r²SCAN predicts that LaCuAsO (P4/nmm, #129) has a size of the Cu NMR quadrupolar coupling C$_Q$ of 3.20 MHz, a highest NQR transition frequency for Cu of 1.60 MHz, a V$_{zz}$(O) of 0.85 ×10²¹ V/m², a η$_Q$(O) of 0.00, a size of the O NMR quadrupolar coupling C$_Q$ of 0.523 MHz and a highest NQR transition frequency for O of 0.157 MHz.
r²SCAN predicts that Rb$_3$CoRh$_2$Se$_6$ (C2/m, #12) has a hole effective mass along the b axis of 1.2 m_0, a hole effective mass along a of 1.2 m_0 and a hole effective mass perpendicular to the ab plane of 3.0 m_0.
HSE predicts that CePH (P63/mmc) has a calculated E$_g$ of 0.85 eV.
r²SCAN predicts that calcite-type SrCO3 (R-3c) has an energy separation ΔE to the next valence band of 0.06 eV.